DFT results

According to r2SCAN+U, Ni3Cr2Sb(PO4)6 (space group R3) has a normalized volume derivative of the magnetic moment, (V/M)(dM/dV) of 0.57 and a modulus of hydrostatic compression of 142 GPa.
According to DFT-r2SCAN, Ca2NiRhSi2 (space group P-4m2) has a normalized volume derivative of the magnetic moment, (V/M)(dM/dV) of 0.94 and a modulus of hydrostatic compression of 66.3 GPa.